Relaxed structures from a DFT study of Si2H6 adsorbed on Si-terminated IrSi(011) (axes b < a < c) precovered with 2.5 CH2CHCH2 per nm²

They can include metastable forms and reference structures, such as a clean host or a free molecule. Learned potentials proposed many of the starting structures, and made any amorphous part.

A slab (C12H26Ir48Si50), relaxed in rev-vdW-DF2 with the first 48 atoms held:
136
Lattice="13.176 0 0 -5.5698 11.9409 0 0 0 27.5" pbc="T T F"
Si 6.923 2.416 6
Si -0.296 2.818 6
Si 2.237 5.401 6
Si 8.194 5.803 6
Si -2.449 8.386 6
Si 3.507 8.788 6
Si 6.04 11.371 6
Si -1.179 11.774 6
Ir 0.398 0.6 6.788
Ir 4.62 2.107 6.788
Ir 8.888 3.585 6.788
Ir -0.066 5.092 6.788
Ir 4.201 6.571 6.788
Ir 8.423 8.078 6.788
Ir -0.485 9.556 6.788
Ir 3.737 11.063 6.788
Ir 6.696 0.194 7.05
Ir 10.963 1.672 7.05
Ir 2.009 3.179 7.05
Ir 6.277 4.657 7.05
Ir -2.677 6.164 7.05
Ir 1.59 7.643 7.05
Ir 5.812 9.15 7.05
Ir -3.096 10.628 7.05
Si 2.703 0.961 7.837
Si 8.66 1.364 7.837
Si 11.193 3.947 7.837
Si 3.973 4.349 7.837
Si 6.506 6.932 7.837
Si -0.713 7.334 7.837
Si 1.82 9.917 7.837
Si 7.777 10.319 7.837
Si 12.434 0.724 8.916
Si 5.215 1.126 8.916
Si 7.747 3.709 8.916
Si 0.528 4.111 8.916
Si 3.061 6.694 8.916
Si 9.018 7.096 8.916
Si -1.625 9.68 8.916
Si 4.331 10.082 8.916
Ir 10.131 0.415 9.704
Ir 1.222 1.894 9.704
Ir 5.444 3.401 9.704
Ir 9.712 4.879 9.704
Ir 0.758 6.386 9.704
Ir 5.025 7.864 9.704
Ir -3.929 9.371 9.704
Ir 0.339 10.849 9.704
Ir 7.525 1.526 9.938
Ir -1.362 2.966 9.875
Ir 2.824 4.482 9.928
Ir 7.116 5.938 9.882
Ir -1.864 7.461 9.892
Ir 2.42 8.931 9.926
Ir 6.625 10.443 9.916
Ir -2.26 11.908 9.88
Si 3.482 2.265 10.698
Si 9.543 2.642 10.68
Si -1.189 5.251 10.698
Si 4.844 5.618 10.674
Si 7.305 8.229 10.702
Si 0.118 8.601 10.731
Si 2.613 11.228 10.666
Si -4.537 11.591 10.658
Si 0.101 2.021 11.896
Si 5.99 2.377 11.878
Si 8.564 4.957 11.925
Si 1.343 5.417 11.886
Si 3.907 7.982 11.881
Si -3.32 8.364 11.903
Si -0.839 10.944 11.896
Si 5.164 11.378 11.879
Ir 6.762 0.14 12.446
Ir 10.922 1.764 12.44
Ir 6.219 4.71 12.489
Ir -2.587 6.139 12.497
Ir -3.17 10.69 12.467
Ir 2.078 3.199 12.578
Ir 3.629 5.73 12.64
Ir 1.591 7.711 12.564
Ir 5.878 9.16 12.554
Ir 3.241 10.2 12.648
Ir 7.422 11.711 12.622
Ir 4.091 1.205 12.668
Ir 8.224 2.661 12.671
Ir -0.569 4.215 12.698
Ir 7.924 7.182 12.677
Ir -1.055 8.721 12.756
Si 9.033 0.516 13.537
Si 10.331 3.874 13.523
Si 5.629 6.849 13.548
Si 8.155 9.477 13.547
Si 1.804 0.881 13.553
Si 4.363 3.5 13.552
Si -0.37 6.486 13.575
Si 0.933 9.931 13.568
C 2.121 3.126 14.82
C 1.596 7.711 14.791
H -1.573 8.987 14.815
C 5.878 9.133 14.787
C 8.503 2.669 14.905
H 2.591 7.317 15.032
H 5.091 9.855 15.045
H 7.47 2.959 15.142
H 1.4 3.907 15.09
C 1.637 1.735 15.24
C 9.533 3.719 15.246
C 5.519 7.709 15.238
C 1.439 9.169 15.248
C 7.26 9.615 15.236
C 8.834 1.234 15.299
C 3.547 3.487 15.273
C 0.493 6.747 15.252
H 0.572 1.748 15.523
H 9.059 4.685 15.474
H 2.412 9.601 15.542
H 7.245 10.682 15.52
H 0.92 5.796 15.609
H 3.592 4.491 15.726
H 4.499 7.658 15.652
H 7.983 0.742 15.796
H 8.778 6.852 15.777
H 9.735 1.152 15.926
H 3.971 2.758 15.982
H 6.214 7.302 15.99
H -3.174 10.403 16.039
H 2.22 1.289 16.062
H 10.221 3.442 16.061
H -0.141 7.151 16.056
H 7.665 9.035 16.08
H 0.737 9.295 16.086
Si -2.277 9.217 16.158
Si 9.788 7.258 16.8
H -2.388 6.158 16.96
H -1.226 9.531 17.178
H 9.096 7.459 18.111

A slab (C12H26Ir48Si50), relaxed in rev-vdW-DF2 with the first 48 atoms held:
136
Lattice="13.176 0 0 -5.5698 11.9409 0 0 0 27.5" pbc="T T F"
Si 6.923 2.416 6
Si -0.296 2.818 6
Si 2.237 5.401 6
Si 8.194 5.803 6
Si -2.449 8.386 6
Si 3.507 8.788 6
Si 6.04 11.371 6
Si -1.179 11.774 6
Ir 0.398 0.6 6.788
Ir 4.62 2.107 6.788
Ir 8.888 3.585 6.788
Ir -0.066 5.092 6.788
Ir 4.201 6.571 6.788
Ir 8.423 8.078 6.788
Ir -0.485 9.556 6.788
Ir 3.737 11.063 6.788
Ir 6.696 0.194 7.05
Ir 10.963 1.672 7.05
Ir 2.009 3.179 7.05
Ir 6.277 4.657 7.05
Ir -2.677 6.164 7.05
Ir 1.59 7.643 7.05
Ir 5.812 9.15 7.05
Ir -3.096 10.628 7.05
Si 2.703 0.961 7.837
Si 8.66 1.364 7.837
Si 11.193 3.947 7.837
Si 3.973 4.349 7.837
Si 6.506 6.932 7.837
Si -0.713 7.334 7.837
Si 1.82 9.917 7.837
Si 7.777 10.319 7.837
Si 12.434 0.724 8.916
Si 5.215 1.126 8.916
Si 7.747 3.709 8.916
Si 0.528 4.111 8.916
Si 3.061 6.694 8.916
Si 9.018 7.096 8.916
Si -1.625 9.68 8.916
Si 4.331 10.082 8.916
Ir 10.131 0.415 9.704
Ir 1.222 1.894 9.704
Ir 5.444 3.401 9.704
Ir 9.712 4.879 9.704
Ir 0.758 6.386 9.704
Ir 5.025 7.864 9.704
Ir -3.929 9.371 9.704
Ir 0.339 10.849 9.704
Ir 7.514 1.495 9.922
Ir -1.371 2.955 9.884
Ir 2.827 4.479 9.923
Ir 7.119 5.941 9.886
Ir -1.86 7.465 9.923
Ir 2.432 8.926 9.885
Ir 6.63 10.45 9.921
Ir -2.254 11.911 9.885
Si 3.494 2.265 10.7
Si 9.534 2.631 10.681
Si -1.194 5.251 10.699
Si 4.848 5.615 10.68
Si 7.299 8.235 10.7
Si 0.16 8.601 10.682
Si 2.61 11.222 10.698
Si -4.525 11.585 10.68
Si 0.101 2.01 11.904
Si 6.042 2.417 11.886
Si 8.592 4.999 11.907
Si 1.356 5.4 11.884
Si 3.901 7.98 11.902
Si -3.331 8.387 11.887
Si -0.783 10.967 11.906
Si 5.158 11.373 11.884
Ir 10.934 1.746 12.503
Ir 6.249 4.731 12.504
Ir 1.562 7.715 12.502
Ir -3.127 10.701 12.504
Ir 6.769 0.21 12.565
Ir 8.318 2.747 12.644
Ir 2.082 3.192 12.569
Ir 3.631 5.729 12.643
Ir -2.601 6.18 12.573
Ir -1.055 8.716 12.647
Ir 5.879 9.163 12.558
Ir 7.433 11.702 12.643
Ir 4.112 1.229 12.671
Ir -0.575 4.212 12.667
Ir 7.914 7.202 12.676
Ir 3.226 10.186 12.668
Si 9.064 0.532 13.547
Si -0.303 6.498 13.544
Si 1.82 0.891 13.558
Si 4.378 3.516 13.551
Si 10.31 3.877 13.558
Si 5.621 6.863 13.556
Si 8.172 9.487 13.551
Si 0.937 9.849 13.557
C 6.821 0.176 14.809
C 2.132 3.151 14.814
C -2.537 6.134 14.818
C 5.906 9.136 14.796
H 6.115 0.976 15.07
H 1.421 3.947 15.075
H -3.233 6.943 15.08
H 5.184 9.923 15.052
C 1.637 1.765 15.237
C 10.122 4.755 15.236
C 5.426 7.746 15.229
C 0.747 10.735 15.23
C 8.249 0.518 15.266
C 3.559 3.502 15.269
C -1.101 6.456 15.268
C 7.325 9.504 15.259
H 0.565 1.782 15.495
H 9.047 4.787 15.479
H 4.354 7.753 15.487
H -0.329 10.76 15.469
H 8.303 1.516 15.73
H 3.607 4.502 15.73
H -1.029 7.445 15.749
H 7.364 10.515 15.697
H -2.557 9.405 15.762
H 3.978 2.765 15.974
H -0.685 5.699 15.952
H 7.729 8.784 15.987
H 3.094 11.718 15.969
H 2.198 1.326 16.078
H 10.667 4.312 16.086
H 5.993 7.319 16.072
H 1.29 10.298 16.084
Si -2.73 9.53 17.244
H 8.466 7.006 17.465
H -3.677 10.654 17.516
H -1.408 9.873 17.852
H -2.455 6.488 18.185
Si 9.656 7.534 18.2
H 9.256 7.783 19.618

A slab (C12H26Ir48Si50), relaxed in rev-vdW-DF2 with the first 48 atoms held:
136
Lattice="13.176 0 0 -5.5698 11.9409 0 0 0 27.5" pbc="T T F"
Si 6.923 2.416 6
Si -0.296 2.818 6
Si 2.237 5.401 6
Si 8.194 5.803 6
Si -2.449 8.386 6
Si 3.507 8.788 6
Si 6.04 11.371 6
Si -1.179 11.774 6
Ir 0.398 0.6 6.788
Ir 4.62 2.107 6.788
Ir 8.888 3.585 6.788
Ir -0.066 5.092 6.788
Ir 4.201 6.571 6.788
Ir 8.423 8.078 6.788
Ir -0.485 9.556 6.788
Ir 3.737 11.063 6.788
Ir 6.696 0.194 7.05
Ir 10.963 1.672 7.05
Ir 2.009 3.179 7.05
Ir 6.277 4.657 7.05
Ir -2.677 6.164 7.05
Ir 1.59 7.643 7.05
Ir 5.812 9.15 7.05
Ir -3.096 10.628 7.05
Si 2.703 0.961 7.837
Si 8.66 1.364 7.837
Si 11.193 3.947 7.837
Si 3.973 4.349 7.837
Si 6.506 6.932 7.837
Si -0.713 7.334 7.837
Si 1.82 9.917 7.837
Si 7.777 10.319 7.837
Si 12.434 0.724 8.916
Si 5.215 1.126 8.916
Si 7.747 3.709 8.916
Si 0.528 4.111 8.916
Si 3.061 6.694 8.916
Si 9.018 7.096 8.916
Si -1.625 9.68 8.916
Si 4.331 10.082 8.916
Ir 10.131 0.415 9.704
Ir 1.222 1.894 9.704
Ir 5.444 3.401 9.704
Ir 9.712 4.879 9.704
Ir 0.758 6.386 9.704
Ir 5.025 7.864 9.704
Ir -3.929 9.371 9.704
Ir 0.339 10.849 9.704
Ir 7.513 1.495 9.921
Ir -1.371 2.955 9.884
Ir 2.827 4.479 9.923
Ir 7.119 5.941 9.886
Ir -1.86 7.465 9.923
Ir 2.432 8.925 9.885
Ir 6.63 10.449 9.921
Ir -2.254 11.911 9.885
Si 3.493 2.265 10.7
Si 9.534 2.631 10.68
Si -1.194 5.251 10.698
Si 4.848 5.615 10.68
Si 7.299 8.234 10.7
Si 0.16 8.601 10.682
Si 2.61 11.221 10.698
Si -4.525 11.585 10.679
Si 0.101 2.009 11.904
Si 6.041 2.417 11.885
Si 8.592 4.998 11.907
Si 1.356 5.399 11.884
Si 3.9 7.979 11.902
Si -3.33 8.385 11.888
Si -0.784 10.965 11.906
Si 5.157 11.372 11.884
Ir 10.934 1.744 12.501
Ir 6.248 4.731 12.503
Ir 1.562 7.715 12.502
Ir -3.128 10.699 12.503
Ir 6.768 0.209 12.565
Ir 8.317 2.745 12.642
Ir 2.082 3.19 12.569
Ir 3.63 5.728 12.644
Ir -2.601 6.178 12.573
Ir -1.055 8.714 12.648
Ir 5.879 9.162 12.558
Ir 7.433 11.7 12.642
Ir 4.112 1.228 12.67
Ir -0.575 4.209 12.665
Ir 7.914 7.201 12.677
Ir 3.226 10.184 12.668
Si 9.063 0.531 13.547
Si -0.303 6.496 13.543
Si 1.82 0.889 13.557
Si 4.378 3.515 13.551
Si 10.309 3.874 13.556
Si 5.621 6.862 13.557
Si 8.172 9.486 13.551
Si 0.937 9.848 13.558
C 6.818 0.176 14.808
C 2.132 3.148 14.814
C -2.533 6.127 14.818
C 5.906 9.136 14.796
H 6.113 0.976 15.068
H 1.421 3.943 15.076
H -3.222 6.941 15.081
H 5.183 9.923 15.051
C 1.639 1.761 15.237
C 10.116 4.75 15.233
C 5.427 7.746 15.229
C 0.744 10.735 15.23
C 8.247 0.517 15.266
C 3.559 3.5 15.269
C -1.094 6.435 15.269
C 7.324 9.506 15.258
H 0.567 1.777 15.498
H 9.038 4.788 15.466
H 4.355 7.753 15.488
H -0.332 10.76 15.468
H 8.301 1.516 15.73
H 3.606 4.501 15.73
H 7.363 10.518 15.695
H -1.014 7.415 15.768
H -2.566 9.338 15.763
H -0.679 5.663 15.936
H 3.979 2.765 15.975
H 7.728 8.787 15.988
H 3.092 11.717 15.969
H 2.202 1.322 16.076
H 10.65 4.304 16.088
H 5.995 7.32 16.071
H 1.286 10.299 16.085
Si -2.724 9.433 17.249
H 8.403 6.958 17.411
H -3.627 10.584 17.555
H -1.384 9.712 17.853
H -2.542 6.372 18.151
Si 9.597 7.445 18.167
H 9.186 7.685 19.584

A slab (C12H26Ir48Si50), relaxed in rev-vdW-DF2 with the first 48 atoms held:
136
Lattice="13.176 0 0 -5.5698 11.9409 0 0 0 27.5" pbc="T T F"
Si 6.923 2.416 6
Si -0.296 2.818 6
Si 2.237 5.401 6
Si 8.194 5.803 6
Si -2.449 8.386 6
Si 3.507 8.788 6
Si 6.04 11.371 6
Si -1.179 11.774 6
Ir 0.398 0.6 6.788
Ir 4.62 2.107 6.788
Ir 8.888 3.585 6.788
Ir -0.066 5.092 6.788
Ir 4.201 6.571 6.788
Ir 8.423 8.078 6.788
Ir -0.485 9.556 6.788
Ir 3.737 11.063 6.788
Ir 6.696 0.194 7.05
Ir 10.963 1.672 7.05
Ir 2.009 3.179 7.05
Ir 6.277 4.657 7.05
Ir -2.677 6.164 7.05
Ir 1.59 7.643 7.05
Ir 5.812 9.15 7.05
Ir -3.096 10.628 7.05
Si 2.703 0.961 7.837
Si 8.66 1.364 7.837
Si 11.193 3.947 7.837
Si 3.973 4.349 7.837
Si 6.506 6.932 7.837
Si -0.713 7.334 7.837
Si 1.82 9.917 7.837
Si 7.777 10.319 7.837
Si 12.434 0.724 8.916
Si 5.215 1.126 8.916
Si 7.747 3.709 8.916
Si 0.528 4.111 8.916
Si 3.061 6.694 8.916
Si 9.018 7.096 8.916
Si -1.625 9.68 8.916
Si 4.331 10.082 8.916
Ir 10.131 0.415 9.704
Ir 1.222 1.894 9.704
Ir 5.444 3.401 9.704
Ir 9.712 4.879 9.704
Ir 0.758 6.386 9.704
Ir 5.025 7.864 9.704
Ir -3.929 9.371 9.704
Ir 0.339 10.849 9.704
Ir 7.514 1.495 9.922
Ir -1.371 2.955 9.886
Ir 2.827 4.48 9.922
Ir 7.119 5.941 9.885
Ir -1.86 7.464 9.922
Ir 2.433 8.926 9.885
Ir 6.629 10.45 9.922
Ir -2.254 11.911 9.884
Si 3.494 2.266 10.697
Si 9.535 2.63 10.684
Si -1.193 5.25 10.701
Si 4.848 5.616 10.681
Si 7.296 8.236 10.7
Si 0.161 8.6 10.678
Si 2.611 11.221 10.699
Si -4.526 11.586 10.679
Si 0.099 2.012 11.906
Si 6.044 2.418 11.885
Si 8.588 4.997 11.905
Si 1.355 5.4 11.886
Si 3.903 7.982 11.905
Si -3.334 8.385 11.884
Si -0.785 10.965 11.903
Si 5.156 11.374 11.886
Ir 10.933 1.746 12.509
Ir 6.247 4.731 12.504
Ir 1.56 7.714 12.5
Ir -3.127 10.698 12.498
Ir 6.764 0.206 12.562
Ir 8.318 2.746 12.648
Ir 2.082 3.193 12.565
Ir 3.631 5.731 12.645
Ir -2.607 6.178 12.566
Ir -1.058 8.713 12.639
Ir 5.883 9.165 12.568
Ir 7.433 11.7 12.642
Ir 4.113 1.229 12.666
Ir -0.575 4.216 12.674
Ir 7.912 7.201 12.672
Ir 3.226 10.185 12.671
Si 1.824 0.888 13.546
Si 4.377 3.515 13.549
Si 9.056 0.529 13.552
Si 10.309 3.881 13.561
Si -0.309 6.502 13.551
Si 5.621 6.865 13.559
Si 8.179 9.488 13.551
Si 0.935 9.844 13.553
C 6.799 0.166 14.803
C 2.132 3.15 14.807
C -2.563 6.149 14.807
C 5.929 9.131 14.811
H 6.085 0.959 15.063
H 1.42 3.942 15.074
H 9.898 6.942 15.065
H 5.218 9.927 15.072
C 1.64 1.761 15.222
C 10.124 4.763 15.236
C 5.435 7.745 15.235
C 0.738 10.72 15.229
C 8.221 0.522 15.265
C 3.558 3.5 15.267
C -1.138 6.507 15.265
C 7.356 9.484 15.268
H 0.564 1.775 15.46
H 9.052 4.776 15.497
H 4.362 7.762 15.49
H -0.336 10.733 15.48
H 8.262 1.525 15.717
H 3.605 4.5 15.728
H -1.093 7.515 15.71
H 7.402 10.489 15.721
H 11.496 1.062 15.934
H 3.975 2.764 15.974
H -0.722 5.783 15.984
H 7.772 8.754 15.981
H 3.065 11.733 15.981
H 2.191 1.322 16.07
H 10.688 4.336 16.081
H 5.995 7.309 16.078
H 1.298 10.287 16.073
Si 11.259 1.379 17.378
H 0.09 3.868 17.378
H 9.963 2.112 17.495
H 11.146 0.098 18.14
Si -0.206 2.711 18.278
H 1.05 1.929 18.475
H -0.643 3.248 19.602

A slab (C12H26Ir48Si50), relaxed in rev-vdW-DF2 with the first 48 atoms held:
136
Lattice="13.176 0 0 -5.5698 11.9409 0 0 0 27.5" pbc="T T F"
Si 6.923 2.416 6
Si -0.296 2.818 6
Si 2.237 5.401 6
Si 8.194 5.803 6
Si -2.449 8.386 6
Si 3.507 8.788 6
Si 6.04 11.371 6
Si -1.179 11.774 6
Ir 0.398 0.6 6.788
Ir 4.62 2.107 6.788
Ir 8.888 3.585 6.788
Ir -0.066 5.092 6.788
Ir 4.201 6.571 6.788
Ir 8.423 8.078 6.788
Ir -0.485 9.556 6.788
Ir 3.737 11.063 6.788
Ir 6.696 0.194 7.05
Ir 10.963 1.672 7.05
Ir 2.009 3.179 7.05
Ir 6.277 4.657 7.05
Ir -2.677 6.164 7.05
Ir 1.59 7.643 7.05
Ir 5.812 9.15 7.05
Ir -3.096 10.628 7.05
Si 2.703 0.961 7.837
Si 8.66 1.364 7.837
Si 11.193 3.947 7.837
Si 3.973 4.349 7.837
Si 6.506 6.932 7.837
Si -0.713 7.334 7.837
Si 1.82 9.917 7.837
Si 7.777 10.319 7.837
Si 12.434 0.724 8.916
Si 5.215 1.126 8.916
Si 7.747 3.709 8.916
Si 0.528 4.111 8.916
Si 3.061 6.694 8.916
Si 9.018 7.096 8.916
Si -1.625 9.68 8.916
Si 4.331 10.082 8.916
Ir 10.131 0.415 9.704
Ir 1.222 1.894 9.704
Ir 5.444 3.401 9.704
Ir 9.712 4.879 9.704
Ir 0.758 6.386 9.704
Ir 5.025 7.864 9.704
Ir -3.929 9.371 9.704
Ir 0.339 10.849 9.704
Ir 7.514 1.494 9.921
Ir -1.371 2.956 9.885
Ir 2.827 4.48 9.922
Ir 7.119 5.941 9.884
Ir -1.86 7.464 9.922
Ir 2.433 8.926 9.885
Ir 6.63 10.45 9.923
Ir -2.255 11.911 9.885
Si 3.493 2.266 10.698
Si 9.535 2.63 10.68
Si -1.193 5.251 10.7
Si 4.848 5.616 10.681
Si 7.296 8.236 10.699
Si 0.162 8.6 10.68
Si 2.612 11.22 10.7
Si -4.526 11.586 10.681
Si 0.099 2.011 11.906
Si 6.041 2.418 11.884
Si 8.59 4.996 11.904
Si 1.355 5.402 11.886
Si 3.905 7.984 11.907
Si -3.33 8.385 11.884
Si -0.786 10.965 11.902
Si 5.158 11.372 11.887
Ir 10.932 1.745 12.504
Ir 6.247 4.731 12.503
Ir 1.562 7.716 12.504
Ir -3.125 10.7 12.502
Ir 6.762 0.207 12.558
Ir 8.316 2.746 12.643
Ir 2.082 3.195 12.565
Ir 3.631 5.732 12.644
Ir -2.605 6.177 12.569
Ir -1.056 8.714 12.643
Ir 5.888 9.165 12.572
Ir 7.434 11.701 12.646
Ir 4.109 1.23 12.668
Ir -0.575 4.215 12.671
Ir 7.914 7.197 12.667
Ir 3.227 10.187 12.676
Si 4.377 3.517 13.548
Si 8.186 9.483 13.544
Si 9.055 0.532 13.551
Si 1.82 0.893 13.557
Si 10.309 3.877 13.558
Si -0.309 6.502 13.551
Si 5.623 6.863 13.558
Si 0.934 9.848 13.556
C 6.789 0.18 14.796
C 2.133 3.161 14.809
C -2.556 6.137 14.814
C 5.95 9.121 14.816
H 6.068 0.968 15.052
H 1.427 3.96 15.069
H 9.91 6.932 15.075
H 5.252 9.929 15.078
C 1.629 1.778 15.23
C 10.125 4.75 15.237
C 5.436 7.741 15.235
C 0.738 10.732 15.228
C 8.208 0.547 15.259
C 3.562 3.503 15.266
C -1.128 6.487 15.269
C 7.386 9.446 15.267
H 0.554 1.803 15.469
H 9.052 4.768 15.493
H 4.361 7.772 15.48
H -0.335 10.74 15.484
H 8.248 1.557 15.699
H 3.615 4.502 15.73
H -1.08 7.487 15.73
H 7.457 10.438 15.743
H 11.496 0.461 15.768
H 3.977 2.762 15.969
H -0.709 5.751 15.974
H 7.802 8.693 15.955
H 3.042 11.765 15.985
H 2.173 1.342 16.083
H 10.685 4.312 16.079
H 5.982 7.299 16.084
H 1.303 10.305 16.073
Si 11.322 0.58 17.251
H 10.369 1.698 17.526
H 3.785 9.986 17.46
H 12.642 0.928 17.861
H 6.041 9.477 18.18
Si 4.971 10.517 18.199
H 4.568 10.759 19.617
